{"compound": "YBiO₃", "space_group": "#161", "system": "Cl interstitial defect", "method": "the study of a defect (r2SCAN, against HSE06's band edges)", "ΔH_f of the defect at E_F = E_VBM + E_g/2 in its most favorable growth limit [eV]": 2.71, "formation energy of interstitial Cl at mid-gap, referenced to elemental Cl [eV]": 0.58}
{"compound": "AgGaTeSe", "space_group": "#24", "system": "Fe interstitial defect", "method": "the study of a defect (r2SCAN+rVV10, against HSE06's band edges)", "ΔH_f of the defect at E_F = E_VBM + E_g/2 in its most favorable growth limit [eV]": 1.81, "energy to form the interstitial from its elemental reservoir at a mid-gap Fermi level [eV]": 1.73}
{"compound": "pseudowollastonite-type strontium metasilicate", "system": "Co interstitial defect", "method": "the study of a defect (r2SCAN, against HSE06's band edges)", "ΔH_f of the defect at E_F = E_VBM + E_g/2 in its most favorable growth limit [eV]": 2.33, "energy to form the interstitial from its elemental reservoir at a mid-gap Fermi level [eV]": 2.33}
{"compound": "Sr₃In₂P₄", "space_group": "#58", "system": "H interstitial defect", "method": "the study of a defect (r2SCAN+rVV10, against HSE06's band edges)", "ΔH_f of the defect at E_F = E_VBM + E_g/2 in its most favorable growth limit [eV]": 1.03}
{"compound": "Cu₂P₇", "space_group": "#12", "system": "Ir atom occupying a P lattice site", "method": "the study of a defect (r2SCAN, against HSE06's band edges)", "ΔH_f of the defect at E_F = E_VBM + E_g/2 in its most favorable growth limit [eV]": 3.08}
{"compound": "Be₂Si₂As₃P", "space_group": "#5", "system": "Cr atom occupying a Si lattice site", "method": "the study of a defect (r2SCAN, against HSE06's band edges)", "ΔH_f of the defect at E_F = E_VBM + E_g/2 in its most favorable growth limit [eV]": 1.47}
{"compound": "In7AlSb8", "space_group": "F-43m", "system": "Ge on Sb's site", "method": "the study of a defect (r2SCAN+rVV10, against HSE06's band edges)", "ΔH_f of the defect at E_F = E_VBM + E_g/2 in its most favorable growth limit [eV]": 0.31, "defect formation energy E_f (most stable site, E_F at mid-gap, growth conditions favoring the defect) [eV]": 0.31}
{"compound": "wurtzite cadmium telluride", "system": "Si atom occupying a Te lattice site", "method": "the study of a defect (r2SCAN+rVV10, against HSE06's band edges)", "ΔH_f of the defect at E_F = E_VBM + E_g/2 in its most favorable growth limit [eV]": 2.41}
{"compound": "brookite TiO2", "space_group": "Pbca", "system": "Co on Ti's site", "method": "the study of a defect (r2SCAN, against HSE06's band edges)", "ΔH_f of the defect at E_F = E_VBM + E_g/2 in its most favorable growth limit [eV]": 1.16, "defect formation energy E_f (most stable site, E_F at mid-gap, growth conditions favoring the defect) [eV]": 1.16}
{"compound": "GeS₂ (germanium disulfide)", "space_group": "#122", "system": "Pd interstitial defect", "method": "the study of a defect (r2SCAN, against HSE06's band edges)", "ΔH_f of the defect at E_F = E_VBM + E_g/2 in its most favorable growth limit [eV]": 1.37, "energy to form the interstitial from its elemental reservoir at a mid-gap Fermi level [eV]": 0.72}
{"compound": "tetragonal cadmium diphosphide", "system": "Li atom occupying a Cd lattice site", "method": "the study of a defect (r2SCAN, against HSE06's band edges)", "ΔH_f of the defect at E_F = E_VBM + E_g/2 in its most favorable growth limit [eV]": 0.33, "defect formation energy E_f (most stable site, E_F at mid-gap, growth conditions favoring the defect) [eV]": 0.33}
{"compound": "Mg2Si", "space_group": "Fm-3m", "system": "interstitial Ni", "method": "the study of a defect (r2SCAN, against HSE06's band edges)", "ΔH_f of the defect at E_F = E_VBM + E_g/2 in its most favorable growth limit [eV]": 1.96, "energy to form the interstitial from its elemental reservoir at a mid-gap Fermi level [eV]": 1.20}
{"compound": "AgMg2InSe4", "space_group": "Cm", "system": "interstitial O", "method": "the study of a defect (r2SCAN+rVV10, against HSE06's band edges)", "ΔH_f of the defect at E_F = E_VBM + E_g/2 in its most favorable growth limit [eV]": 2.23, "energy to form the interstitial from its elemental reservoir at a mid-gap Fermi level [eV]": -0.94}
{"compound": "MgZn7O8", "space_group": "P3m1", "system": "Ag on Zn's site", "method": "the study of a defect (r2SCAN, against HSE06's band edges, with one trapped carrier's self-interaction removed)", "ΔH_f of the defect at E_F = E_VBM + E_g/2 in its most favorable growth limit [eV]": 2.07}
{"compound": "Lu₂Mo₃O₁₂ (lutetium molybdate)", "space_group": "#60", "system": "Ga atom occupying a Lu lattice site", "method": "the study of a defect (r2SCAN, against HSE06's band edges, with one trapped carrier's self-interaction removed)", "ΔH_f of the defect at E_F = E_VBM + E_g/2 in its most favorable growth limit [eV]": 0.35}
{"compound": "Bi₂O₂(SO₄)", "space_group": "#15", "system": "Pb atom occupying a Bi lattice site", "method": "the study of a defect (r2SCAN, against HSE06's band edges)", "ΔH_f of the defect at E_F = E_VBM + E_g/2 in its most favorable growth limit [eV]": 0.05}
{"compound": "Pb₈Zr₅Ti₃O₂₄", "space_group": "#6", "system": "Sb atom occupying a Ti lattice site", "method": "the study of a defect (r2SCAN, against HSE06's band edges, with one trapped carrier's self-interaction removed)", "ΔH_f of the defect at E_F = E_VBM + E_g/2 in its most favorable growth limit [eV]": -0.28}
{"compound": "AgCd₂AlTe₄", "space_group": "#121", "system": "Na atom occupying a Cd lattice site", "method": "the study of a defect (r2SCAN+rVV10, against HSE06's band edges)", "ΔH_f of the defect at E_F = E_VBM + E_g/2 in its most favorable growth limit [eV]": 0.42}
{"compound": "Al₂CTe", "space_group": "#122", "system": "Zn interstitial defect", "method": "the study of a defect (r2SCAN, against HSE06's band edges)", "ΔH_f of the defect at E_F = E_VBM + E_g/2 in its most favorable growth limit [eV]": 1.85, "energy to form the interstitial from its elemental reservoir at a mid-gap Fermi level [eV]": 1.53}
{"compound": "La₆WO₁₂", "space_group": "#148", "system": "Fe interstitial defect", "method": "the study of a defect (r2SCAN, against HSE06's band edges)", "ΔH_f of the defect at E_F = E_VBM + E_g/2 in its most favorable growth limit [eV]": 0.38, "energy to form the interstitial from its elemental reservoir at a mid-gap Fermi level [eV]": 0.38}
{"compound": "beta-arsenic telluride", "space_group": "#166", "system": "F interstitial defect", "method": "the study of a defect (r2SCAN+rVV10, against HSE06's band edges)", "ΔH_f of the defect at E_F = E_VBM + E_g/2 in its most favorable growth limit [eV]": 1.08, "energy to form the interstitial from its elemental reservoir at a mid-gap Fermi level [eV]": -1.98}
{"compound": "InGeSe3", "space_group": "P-31m", "system": "interstitial N", "method": "the study of a defect (r2SCAN+rVV10, against HSE06's band edges)", "ΔH_f of the defect at E_F = E_VBM + E_g/2 in its most favorable growth limit [eV]": 3.56, "energy to form the interstitial from its elemental reservoir at a mid-gap Fermi level [eV]": 2.53}
{"compound": "NaLi2LaBi2", "space_group": "P-3m1", "system": "interstitial H", "method": "the study of a defect (r2SCAN+rVV10, against HSE06's band edges)", "ΔH_f of the defect at E_F = E_VBM + E_g/2 in its most favorable growth limit [eV]": 0.92}
{"compound": "wurtzite GaN", "space_group": "P63mc", "system": "Cu on Ga's site", "method": "the study of a defect (r2SCAN, against HSE06's band edges)", "ΔH_f of the defect at E_F = E_VBM + E_g/2 in its most favorable growth limit [eV]": 3.97}